According to HSE06 ΔSCF on r2SCAN geometries, the complex formed by titanium at the silicon position and magnesium at the silicon position in 4H-carborundum (4H polytype, charge -2, on the Si site with 4 C at 1.88 to 1.89 Å, atom: C with 2 Si at 1.80 to 1.81 Å, 1 Ti at 1.91 Å and 1 Mg at 2.09 Å, 1.9 Å from the defect) (remark: such values missed their lab check) has a C 1s XPS chemical shift vs. the equivalent site in the defect-free crystal of -2.20 eV and a C 1s BE shift referenced to the mean over C sites in the pristine host of -2.23 eV.